Calculated properties

lithium niobate-type MgTiO3, sodium substituting for titanium, 1 in 8 | LDA+U | total magnetic moment per cell: 3 μB | largest local magnetic moment (spin contribution): 0.494 μB
Hf2Ir2CoNiAl2 (P-4m2), Au substituting for Ir (site 1 of 2), 1 in 8 | DFT-PBEsol (remark: doubtful) | total magnetic moment per cell: 3.627 μB
Li4NbFe3O12 (#3), neutral lithium vacancy (site 4 of 4), 40-atom cell | DFT-PBEsol (remark: not the ground state) | total magnetic moment per cell: 17.07 μB | largest local magnetic moment (spin contribution): 2.115 μB
Mg25Mn2Se27 (#44), close pair | DFT-r2SCAN | total magnetic moment per cell: 10 μB | largest local magnetic moment (spin contribution): 4.475 μB | defect pairing energy (negative when pairing is favourable): 0.014 eV
post-perovskite MgGeO3 (Cmcm), P substituting for O (4-fold site), 1 in 18 | r2SCAN+D3(BJ)-ATM | total magnetic moment per cell: 1 μB | largest local magnetic moment (spin contribution): 0.455 μB
CsNa2Bi (#166), neutral sodium vacancy, 32-atom cell | DFT-HSE06 (remark: doubtful) | total magnetic moment per cell: 0.000 μB | largest local magnetic moment (spin contribution): 0.000 μB
wolframite InTaO4, lutetium substituting for tantalum, 1 in 4 | vdW-DF2 | total magnetic moment per cell: 2 μB | largest local magnetic moment (spin contribution): 0.555 μB
CaSeO4 (#64), nitrogen substituting for oxygen (site 1 of 3), 1 in 16 | optB88-vdW | total magnetic moment per cell: 1 μB | largest local magnetic moment (spin contribution): 0.741 μB
beta-HgS, palladium substituting for mercury, 1 in 16 | DFT-PBEsol (remark: doubtful: the moment doesn't fit the electron count, so bands are partly filled on this k-mesh) | total magnetic moment per cell: 0.518 μB | largest local magnetic moment (spin contribution): 0.179 μB
SnHfGe2O7 (#5), gallium substituting for germanium, 25% Ga | SCAN+rVV10 | total magnetic moment per cell: 1 μB | largest local magnetic moment (spin contribution): 0.351 μB
Cs2LiRhCl6 (#164), sulfur substituting for chlorine, 1 in 18 | DFT-r2SCAN | total magnetic moment per cell: 1 μB | largest local magnetic moment (spin contribution): 0.475 μB
VSn3S6Se2 (Cm), neutral Cu interstitial, 24-atom cell | DFT-r2SCAN | total magnetic moment per cell: 3.001 μB | largest local magnetic moment (spin contribution): 1.568 μB
Li2CrO4 (#148), nitrogen substituting for oxygen (site 3 of 4), 1 in 24 | DFT-PBEsol | total magnetic moment per cell: 1 μB | largest local magnetic moment (spin contribution): 0.495 μB
Cs3MnF7 (#127), strontium substituting for cesium (10-fold site), 1 in 12 | DFT-r2SCAN | total magnetic moment per cell: 13 μB | largest local magnetic moment (spin contribution): 3.020 μB
ZnTe (#164), neutral zinc self-interstitial, 36-atom cell | r2SCAN+D4 (remark: doubtful) | total magnetic moment per cell: 0.239 μB | largest local magnetic moment (spin contribution): 0.030 μB
ordered Sr2PCl0.5Br0.5 (#10), silver substituting for strontium (next to 1 Br, 2 Cl and 3 P), 1 in 16 | BLYP | total magnetic moment per cell: 0.982 μB | largest local magnetic moment (spin contribution): 0.188 μB
RbZn4P3 (#166), carbon substituting for phosphorus (4-fold site), 1 in 12 | DD-r2SCANH (remark: doubtful) | total magnetic moment per cell: 0.000 μB | largest local magnetic moment (spin contribution): 0.000 μB
Sc4HfTiO10 (Cm), Cd substituting for Sc (site 1 of 4), 1 in 12 | DFT-PBEsol | total magnetic moment per cell: 1 μB | largest local magnetic moment (spin contribution): 0.258 μB
Li3SbS3 (#148), silicon substituting for antimony, 1 in 4 | DFT-PBEsol | total magnetic moment per cell: 1 μB | largest local magnetic moment (spin contribution): 0.247 μB
15R-ZnS (#160), carbon substituting for sulfur (site 4 of 5), 20% C | DFT-PBEsol (remark: doubtful: the moment doesn't fit the electron count, so bands are partly filled on this k-mesh) | total magnetic moment per cell: 0.546 μB | largest local magnetic moment (spin contribution): 0.216 μB
ordered In0.5Al0.5P0.25As0.75 (#115), tin substituting for phosphorus, 1 in 4 | r2SCAN+rVV10 (remark: doubtful: the k-mesh, or the interpolation on it, may be too coarse) | total magnetic moment per cell: 0.333 μB | largest local magnetic moment (spin contribution): 0.075 μB
ordered BaSe0.25Te0.75 (#47), neutral barium vacancy (site 3 of 3), 32-atom cell | WC (remark: doubtful: the moment doesn't fit the electron count, so bands are partly filled on this k-mesh) | total magnetic moment per cell: 1.249 μB | largest local magnetic moment (spin contribution): 0.268 μB
CsScS2 (#166), lead substituting for scandium, 1 in 7 | WC | total magnetic moment per cell: 0.981 μB | largest local magnetic moment (spin contribution): 0.132 μB
Hf3Si3N8 (#5), indium substituting for silicon (site 2 of 2), 1 in 6 | DFT (LDA) | total magnetic moment per cell: 1 μB | largest local magnetic moment (spin contribution): 0.208 μB
Sr2CoTaO6 (#225), potassium substituting for strontium, 1 in 8 | DFT-r2SCAN (remark: doubtful: the cells may be in different spin or electronic states, so their differences needn't come from the stated change) | total magnetic moment per cell: 17 μB | largest local magnetic moment (spin contribution): 3.140 μB
InCrS3, neutral Cr-on-In antisite in a sheet, 20-atom cell | r2SCAN+rVV10 | total magnetic moment per cell: 15 μB | largest local magnetic moment (spin contribution): 2.936 μB
β-GaSe (#194), platinum substituting for gallium, 1 in 16 | r2SCAN+D3(BJ) (remark: doubtful: the moment doesn't fit the electron count, so bands are partly filled on this k-mesh) | total magnetic moment per cell: 0.783 μB | largest local magnetic moment (spin contribution): 0.318 μB
ordered Ga0.75Al0.25P (#2), neutral phosphorus self-interstitial, 32-atom cell | PBEsol+D3 (remark: doubtful) | total magnetic moment per cell: 0.269 μB | largest local magnetic moment (spin contribution): 0.045 μB
anticotunnite Li2O, silicon substituting for lithium (4-fold site), 1 in 32 | DFT-r2SCAN | total magnetic moment per cell: 1 μB | largest local magnetic moment (spin contribution): 0.088 μB
orthorhombic BeSiN2, indium substituting for beryllium, 1 in 8 | MS1 | total magnetic moment per cell: 1 μB | largest local magnetic moment (spin contribution): 0.141 μB
Gd3GaO (C222), Al substituting for Ga, 1 in 6 | DFT-HSE06 | total magnetic moment per cell: 0.077 μB | largest local magnetic moment (spin contribution): 7.092 μB
α-NiMoO4 (C2/m), Nb substituting for Mo (site 2 of 2), 12.5% Nb | DFT-PBEsol | total magnetic moment per cell: 15 μB | largest local magnetic moment (spin contribution): 1.519 μB